{"compound": "reaction ZrCpCl* → Zr(Cp)* + Cl* on Al-terminated D023-ZrAl3(110)", "method": "rev-vdW-DF2", "TS Zr···Cl distance (bond cleavage) [Å]": 3.46, "imaginary frequency of the transition state (magnitude, rigid slab) [cm⁻¹]": 72, "net charge on the adsorbate at the saddle point (Bader partitioning) [e]": -0.15, "ΔE_ZPE‡ for the forward reaction [eV]": -0.02}